At the r²SCAN level, Au2RhY [No. 123] shows a volume of 18 Å³/atom.

According to r2SCAN+rVV10, C14H17N5OS2Zn [No. 2] has a field gradient Vzz (Zn) of 3.25 ×10²¹ V/m², a field gradient's asymmetry (Zn) of 0.93, a quadrupole coupling size (Zn) of 9.58 MHz, a highest NQR line (Zn) of 2.56 MHz, a field gradient Vzz (O) of -19.1 ×10²¹ V/m² and a field gradient's asymmetry (O) of 0.84.

According to r2SCAN+rVV10, C12H10O2 [No. 2] has an energy of formation of -0.2 eV/atom.

According to r²SCAN, Co2MnMgC [No. 123] has a reflectance (450 nm) of 42 %, a reflectance (550 nm) of 47 %, a reflectance (633 nm) of 49 % and a reflectance (650 nm) of 48 %.

At the r2SCAN+rVV10 level, UAlRbS4 [No. 2] shows an energy above hull of 39 meV/atom, a cohesive energy of 4.88 eV/atom, a density of 4.33 g/cm³ and a formation energy with spin-orbit coupling of -1.612 eV/atom.

According to r²SCAN, ZnCo4Fe3 [No. 123] has a reflectance (450 nm) of 55 %, a reflectance (550 nm) of 57 %, a reflectance (633 nm) of 59 % and a reflectance (650 nm) of 59 %.

At the r²SCAN level, ZrBa4O6 [No. 167] shows a r2SCAN gap without the coupling of 3.59 eV.

According to r²SCAN, MnLa2Ge3 [No. 25] has a net moment of 0.6 μB/atom.

At the r2SCAN+rVV10 level, InSbTe3 [No. 11] shows a permittivity at 633 nm (ε1) of 18 and a permittivity at 633 nm (ε2) of 19.

At the r²SCAN level, CaY2Al [Immm] shows a wavelength (dip in reflectance) of 540 nm and a reflectance (dip in reflectance) of 48 %.

According to r²SCAN, Ca2CeS4 [Pbam] has a nearest neighbours (Ce–S) of 2.68 Å and a nearest neighbours (Ca–S) of 2.86 Å.

According to r2SCAN+rVV10, Sr2SiTe2Se2 [No. 11] has an energy of formation of -1.4 eV/atom.